Calculated properties

| formula | space group | theory | room-temperature resistivity [μΩ cm] |
|---|---|---|---|
| Ta2AgPt5 | P4/mmm | GGA-PBEsol | 17.3 |